Simulation summary

Formula, Space group, Case, Functional, Remark, Result
monoclinic zirconium oxide, -, "complex formed by oxygen-site fluorine and zirconium-site germanium, q = +1, 3-fold coordinated O site, host O–Zr bond lengths 2.05–2.16 Å", r2SCAN, "such values missed their lab check, which had only other elements", "initial-state Zr 3d BE shift vs. pristine bulk (one atom, 3.0 Å from defect center) 0.08 eV; initial-state Zr 3d BE shift vs. pristine bulk (one atom, 3.2 Å from defect center) 0.39 eV"
ordered Hf₀.₅Zr₀.₅O₂, Pc, "hafnium-site silver, polar orthorhombic, layer-by-layer Hf/Zr ordering on (001), defect charge -3", r2SCAN, "such values missed their lab check, which had only other elements", "initial-state Zr 3d core-level shift (CLS) in binding energy vs. pristine bulk, mean over 2 atoms 3.4 Å from the defect centre -0.59 eV; initial-state Zr 3d core-level shift (CLS) in binding energy vs. pristine bulk, mean over 2 atoms 3.5 Å from the defect centre -0.52 eV; initial-state Zr 3d core-level shift (CLS) in binding energy vs. pristine bulk, mean over 2 atoms 3.6 Å from the defect centre -0.63 eV"